Ca2TiO4 in Fddd, No. 70, neutral xenon in an interstitial position (Xe_i), 28-atom cell, from the pure elements by r²SCAN+rVV10 (remark: doubtful: it includes the strain energy of another functional's geometry) -> defect formation enthalpy ΔH_f 4.12 eV
Ta4NbW11 in P-4m2, No. 115, neutral missing tantalum atom (VTa) (next to 8 W), 32-atom cell, from the pure elements by hybrid DFT (HSE06) (remark: doubtful: it includes the strain energy of another functional's geometry) -> defect formation enthalpy ΔH_f 5.09 eV
RuPt in P4/mmm, No. 123, neutral missing platinum atom (VPt), 32-atom cell, Pt-rich by SevenNet-0 (machine-learned potential) -> defect formation enthalpy ΔH_f 1.45 eV
W3MoS6Se2 in P-6m2, No. 187, neutral sulfur self-interstitial (S_i), 36-atom cell, from the pure elements by rVV10 -> defect formation enthalpy ΔH_f 1.24 eV
Sr2Ag2ZrS5 in C2/m, No. 12, neutral zirconium antisite on the strontium site (ZrSr), 30-atom cell, from the pure elements by hybrid DFT (HSE06) (remark: doubtful: it includes the strain energy of another functional's geometry) -> defect formation enthalpy ΔH_f 2.33 eV
K2VBr6 in Fm-3m, No. 225, neutral missing vanadium atom (Va_V), 36-atom cell, from the pure elements by DFT (LDA) (remark: doubtful: it includes the strain energy of another functional's geometry) -> defect formation enthalpy ΔH_f 6.87 eV
HfCoPtIn in R3m, neutral In vacancy, 32-atom cell, from the pure elements by PET-OMat-S (machine-learned potential) -> defect formation enthalpy ΔH_f 2.11 eV
In5Ga2As7 in I-4m2, No. 119, neutral missing arsenic atom (VAs) (site 2 of 4), 28-atom cell, from the pure elements by DFT-PBEsol -> defect formation enthalpy ΔH_f 2.32 eV
Ta2W4Mo in R-3m, No. 166, neutral missing tungsten atom (VW) (next to 3 Mo, 4 Ta and 7 W), 28-atom cell, from the pure elements by DFT-PBEsol -> defect formation enthalpy ΔH_f 4.01 eV
In4P3Sb in P1, No. 1, neutral missing indium atom (VIn) (site 2 of 4), 32-atom cell, from the pure elements by PET-OMat-S+D3(BJ) (machine-learned potential) -> defect formation enthalpy ΔH_f 1.75 eV
W4STe7 in Pm, No. 6, neutral missing tungsten atom (VW) (site 3 of 4), 24-atom cell, from the pure elements by MACE-MPA-0 (machine-learned potential) (remark: doubtful: it includes the strain energy of another functional's geometry) -> defect formation enthalpy ΔH_f 1.83 eV
Y3Zn2Al3 in Cmcm, No. 63, neutral aluminum antisite on the yttrium site (AlY) (next to 5 Al, 6 Y and 4 Zn), 48-atom cell, from the pure elements by r²SCAN+D3(BJ)-ATM -> defect formation enthalpy ΔH_f 1.33 eV
Mg3HfCo8 in P3m1, neutral Mg-on-Co antisite (site 4 of 4), 36-atom cell, from the pure elements by SevenNet-0 (machine-learned potential) -> defect formation enthalpy ΔH_f 0.82 eV
SrMgAl3 in I-4m2, neutral Al interstitial, 45-atom cell, from the pure elements by hybrid DFT (HSE06) (remark: doubtful: it includes the strain energy of another functional's geometry) -> defect formation enthalpy ΔH_f 2.10 eV
ScGaO3 in P63/mmc, No. 194, neutral oxygen self-interstitial (O_i), 30-atom cell, from the pure elements by DFT-PBEsol -> defect formation enthalpy ΔH_f 0.28 eV
BaSrHgSn in F-43m, No. 216, neutral mercury antisite on the barium site (HgBa), 32-atom cell, from the pure elements by hybrid DFT (HSE06) (remark: doubtful: it includes the strain energy of another functional's geometry) -> defect formation enthalpy ΔH_f 1.76 eV